Calculated properties

Compound, Symmetry, System, Functional, Volume [Å^3/atom]
CsNS3, R3m, -, DFT (r2SCAN), 29.1
Y2RuNi3, R-3m, -, DFT (PBEsol), 15.3
InAl4N2P3, R3m, biaxially strained by +3% in the (10-10) plane, DFT (LDA), 17.4
ZrIrCoAl, F-43m, -, DFT (r2SCAN), 15.1